First-principles data

Formula	Space group	System	Functional	Remark	Computed band gap [eV]
In2Al5Sb7	R3m	at the lattice parameters of In2Ga5Sb7	MGGAC	-	1.41
Heusler TiCo2Si	-	-	PBEsol+DMFT	-	0.00
BaTeSe2	P4mm	+2% equibiaxial strain in (001), other strain components zero	DFT (PBEsol)	-	0.00
CuAgAl2O4	I-4	-	HSE06 hybrid DFT	-	1.57
BeMgZn2Te4	P-42m	-	DD-PBE0+SOC	-	2.29
MgCd2S2Te	P3m1	-	DFT (PBEsol)	doubtful: the gap is so narrow that the bands may be crossed or inverted	0.13
TlInZnSiTe4	I222	ε_[100] = +1.5%, uniaxial	DFT-LDA	-	0.00
BaAg2SiSe2Te2	C2	-	HSE06 hybrid DFT	-	1.24